DFT results

Cr2MnRuN (Amm2) | r2SCAN meta-GGA | energy of formation -0.19 eV/atom